Simulation summary

When the etch step (*O)Si(OH)3 + H3PO4(g) → *OH + Si(OH)3(OPO(OH)2)(g) (H3PO4 breaking the last Si-O back bond; once the site has reacted with 2 H2O) on OH-terminated SiO$_2$(101) (α-cristobalite, single silanols, 4.9 OH nm⁻²) (A$_{cell}$ = 1.63 nm²) is calculated with r2SCAN+rVV10, the change in outward dipole moment per cell after the reaction step and removal of any gaseous product, relative to the surface before the step is 0.38 e Å.

We ran r2SCAN+rVV10 on the etch step (*N)2(*NH)SiF + NH3(g) → (*N)2SiF(NH2)···*NH2 (NH3 adding across the Si-N back bond (to *NH)) on β-Si$_3$N$_4$(0001) with surface group densities of 6.0 nm⁻² for NH$_2$ and 6.0 nm⁻² for NH (A$_{cell}$ = 1.50 nm²) and found that its outward supercell dipole with surface-bound products minus that of the starting surface is 0.14 e Å.